DFT results

| Compound | Space group | System | Functional | Remark | Result |
|---|---|---|---|---|---|
| orthorhombic zinc silicon nitride | - | point defect Zn_Si, at the allowed chemical potentials that minimize its formation energy | r²SCAN with HSE06 band edges | further charges may be stable | formation energy with the Fermi level at midgap 3.54 eV |
| VKCs₂F₆ (112̄0) | R3̄m, No. 166 | outermost layer 2 F, subsurface Cs₂KVF₂ | r²SCAN+U | - | sphere-integrated magnetic moment of the topmost vanadium atoms 1.50 μB |